Calculated properties

When interstitial O at the Σ5 (210)[001] symmetric tilt grain boundary in fcc Cu (one O atom per 0.14 nm² of boundary, pulled along its normal at 0 K with the lateral lattice held, 30-site bicrystal 3.6 Å across at its narrowest with boundaries 12 Å apart) is calculated with DFT-PBEsol (remark: not checked against measurements; less sure, as a step didn't converge; the boundary with O gave way in part first, so it may depend much on the loading steps), the ideal tensile strength change vs. pristine GB is -27.5 %.